A Zn atom (bonded to 4 O; 3.50 Å from the defect) at an O vacancy holding one H (charge -1; as H on metal; the missing O was bonded to 2 In and 2 Zn; nearest metals Zn at 1.6 Å, Zn at 2.2 Å, In at 2.3 Å, In at 2.6 Å and Zn at 3.1 Å) in amorphous-phase InGaZnO4 was studied in r²SCAN (remark: such values missed their lab check; a learned potential made the glass; it may ionize in a larger cell; metals trap two of the electrons, and in HSE06 such forms are almost never as stable as charge +1; includes a lasting rearrangement of the glass), where its QCC C_Q for Zn-67 equals 14.3 MHz and its η (EFG) equals 0.81.